At the r2SCAN level, tetragonal RbNaO (space group P4/nmm) (T = 300 K) shows a frequency below which heat is carried (50%) of 89 cm-1 and a frequency below which heat is carried (90%) of 268 cm-1.